Calculated properties

With r2SCAN+rVV10, we obtain for Cu2CdSnTe4 (#82) a volume of 29.7 Å³/atom.